DFT results

When the [Pd(C2HO4)(H2O)3]⁺ cation in water (square planar, singlet, ligand bound by 1 carboxyl O, protonated at carboxyl O; ligand, in any protonation state: oxalate) is calculated with ωB97M-V/SMD//B3LYP-D4 with no outer waters, the IAO-derived charge on the palladium atom is 1.06 e, the q_IAO(ox) is -0.62 e, the IAO group charge averaged over the water ligands is 0.18 e and the IAO partial charge of the most positively charged hydrogen atom is 0.453 e.